Calculated properties

Within r2SCAN shifted to the HSE06 gap, Cs₂ZnFeC₆N₆ (space group Fm3̄m, #225) is found to have a n(0) of 1.75, a clamped-ion dielectric permittivity ε(∞) of 3.06, a refractive index n (λ = 589 nm) of 1.78, an Abbe number of 41, a direct absorption edge (α = 1 μm⁻¹) of 6.16 eV and a calculated onset–gap separation (E_onset − E_gap) of 0.21 eV.
KIF (space group I4/mmm, #139) was studied in r2SCAN+rVV10 shifted to the HSE06 gap, where its n(0) equals 1.88, its clamped-ion dielectric permittivity ε(∞) equals 3.52, its refractive index n (λ = 589 nm) equals 1.96, its Δn (long-wavelength limit) equals 0.614, its birefringence Δn at 589 nm equals 0.731 and its direct absorption edge (α = 1 μm⁻¹) equals 2.60 eV.
Cu₃K₂P₄O₁₂F₄ (space group P2₁/c, #14) was studied in r2SCAN shifted to the HSE06 gap, where its n(0) equals 1.59, its clamped-ion dielectric permittivity ε(∞) equals 2.52, its refractive index n (λ = 589 nm) equals 1.60, its Δn (long-wavelength limit) equals 0.059, its birefringence Δn at 589 nm equals 0.070 and its Abbe number equals 43.
Within r2SCAN+U shifted to the HSE06 gap, LiSrWF8 (space group I-4) is found to have a n(0) of 1.56, a clamped-ion dielectric permittivity ε(∞) of 2.44, a refractive index n (λ = 589 nm) of 1.58, a Δn (long-wavelength limit) of 0.049, a birefringence Δn at 589 nm of 0.052 and an Abbe number of 57.
ThGaBaN₃ (space group P2₁/m, #11) was studied in r2SCAN shifted to the HSE06 gap, where its n(0) equals 2.39, its clamped-ion dielectric permittivity ε(∞) equals 5.69, its refractive index n (λ = 589 nm) equals 2.52, its Δn (long-wavelength limit) equals 0.158, its birefringence Δn at 589 nm equals 0.190 and its direct absorption edge (α = 1 μm⁻¹) equals 2.88 eV.
Al₂LiKCl₈ (space group R3̄, #148) was studied in r2SCAN+rVV10 shifted to the HSE06 gap, where its n(0) equals 1.66, its clamped-ion dielectric permittivity ε(∞) equals 2.77, its refractive index n (λ = 589 nm) equals 1.68, its Δn (long-wavelength limit) equals 0.008, its birefringence Δn at 589 nm equals 0.008 and its Abbe number equals 52.
Rb₃SiTe₃ (space group C2/m, #12) was studied in r2SCAN+rVV10 shifted to the HSE06 gap, where its n(0) equals 2.18, its clamped-ion dielectric permittivity ε(∞) equals 4.74, its refractive index n (λ = 589 nm) equals 2.34, its Δn (long-wavelength limit) equals 0.102, its birefringence Δn at 589 nm equals 0.122 and its Abbe number equals 8.2.
Within r2SCAN shifted to the HSE06 gap, PtLa₂CaO₆ (space group P2₁/c, #14) is found to have a n(0) of 2.14, a clamped-ion dielectric permittivity ε(∞) of 4.56, a refractive index n (λ = 589 nm) of 2.19, a Δn (long-wavelength limit) of 0.034, a birefringence Δn at 589 nm of 0.037 and an Abbe number of 31.
VTiTlO₆ (space group P4₂nm, #102) was studied in r2SCAN shifted to the HSE06 gap, where its n(0) equals 2.75, its clamped-ion dielectric permittivity ε(∞) equals 7.57, its refractive index n (λ = 589 nm) equals 3.12, its Δn (long-wavelength limit) equals 0.143, its birefringence Δn at 589 nm equals 0.329 and its direct absorption edge (α = 1 μm⁻¹) equals 2.40 eV.
NaAgCuF5 (space group C2/c) was studied in r2SCAN shifted to the HSE06 gap, where its n(0) equals 2.79, its clamped-ion dielectric permittivity ε(∞) equals 7.77, its Δn (long-wavelength limit) equals 1.357, its birefringence Δn at 589 nm equals 1.253, its direct absorption edge (α = 1 μm⁻¹) equals 1.04 eV and its calculated onset–gap separation (E_onset − E_gap) equals 0.03 eV.
Within r2SCAN shifted to the HSE06 gap, MgScO(BO3) (space group Pnma) is found to have a n(0) of 1.77, a clamped-ion dielectric permittivity ε(∞) of 3.13, a refractive index n (λ = 589 nm) of 1.79, a Δn (long-wavelength limit) of 0.016, a birefringence Δn at 589 nm of 0.017 and an Abbe number of 54.
PdCs₂I₂Br₄ (space group I4/mmm, #139) was studied in r2SCAN+rVV10 shifted to the HSE06 gap, where its n(0) equals 2.81, its clamped-ion dielectric permittivity ε(∞) equals 7.92, its Δn (long-wavelength limit) equals 1.469, its birefringence Δn at 589 nm equals 0.616, its direct absorption edge (α = 1 μm⁻¹) equals 1.59 eV and its calculated onset–gap separation (E_onset − E_gap) equals 0.39 eV.
Within r2SCAN shifted to the HSE06 gap, Ba2SmBiO6 (space group R-3) is found to have a n(0) of 2.03, a clamped-ion dielectric permittivity ε(∞) of 4.13, a refractive index n (λ = 589 nm) of 2.09, a Δn (long-wavelength limit) of 0.023, a birefringence Δn at 589 nm of 0.024 and an Abbe number of 25.
double perovskite ReBa₂NaO₆ was studied in r2SCAN shifted to the HSE06 gap, where its n(0) equals 2.15, its clamped-ion dielectric permittivity ε(∞) equals 4.63, its refractive index n (λ = 589 nm) equals 2.25, its Abbe number equals 16, its direct absorption edge (α = 1 μm⁻¹) equals 3.69 eV and its calculated onset–gap separation (E_onset − E_gap) equals 0.39 eV.
PaPb₂K₃O₆ (space group P3̄m1, #164) was studied in r2SCAN shifted to the HSE06 gap, where its n(0) equals 2.01, its clamped-ion dielectric permittivity ε(∞) equals 4.04, its refractive index n (λ = 589 nm) equals 2.09, its Δn (long-wavelength limit) equals 0.038, its birefringence Δn at 589 nm equals 0.058 and its Abbe number equals 17.
Within r2SCAN+rVV10 shifted to the HSE06 gap, C₂₀H₂₂N₂O₁₀S₂Zn (space group C2/m, #12) is found to have a n(0) of 1.78, a clamped-ion dielectric permittivity ε(∞) of 3.17, a refractive index n (λ = 589 nm) of 1.84, a Δn (long-wavelength limit) of 0.388, a birefringence Δn at 589 nm of 0.455 and an Abbe number of 17.